{"compound": "CuPt-ordered AlGaAs2", "method": "GW (G0W0 from PBE)", "computed band gap [eV]": 1.5}
{"compound": "TiCuLi2NaSe4", "space_group": "P-42m", "system": "under biaxial strain of -1% in the (001) plane", "method": "DFT-HSE06", "computed band gap [eV]": 2.6}
{"compound": "LiNa2ClBr2", "space_group": "P3m1", "system": "(0001) biaxial strain, ε_∥ = -3%, ε_⊥ = 0", "method": "DFT-PBE", "computed band gap [eV]": 4.4}
{"compound": "NiTiSi4", "space_group": "Amm2", "method": "DFT-PBEsol", "computed band gap [eV]": 0.0}
{"compound": "rutile TiO2", "space_group": "P42/mnm", "method": "GW (G0W0 from PBE)", "computed band gap [eV]": 3.2, "measured": "band gap = 3.06 eV (rutile, direct)"}
{"compound": "Zr3Si3N8", "space_group": "R3", "method": "DFT-PBEsol", "computed band gap [eV]": 2.3}
{"compound": "In3AlGa2P3As3", "space_group": "P31m", "system": "-0.5% biaxial strain in the (0001) plane", "method": "PBE+D3(BJ)", "computed band gap [eV]": 0.0}
{"compound": "β-NaFeO2-type ZnGeN2", "method": "DFT-PBE", "computed band gap [eV]": 1.7, "measured": "band gap = 3.4 eV (photoluminescence)"}